DFT results

## 1L CuAlP2Se6 (CuInP2S6 prototype), relaxed from a polar starting point, upward polarization
r2SCAN+rVV10 results
remark: not checked against measurements; another form is lower than the polar one
min. Al-Se bond length (Al CN 6): 2.52 Å
distance from 6-coordinate Al to its farthest Se neighbor: 2.66 Å
r(Cu–Se) at the 3-coordinate Cu site: 2.34 Å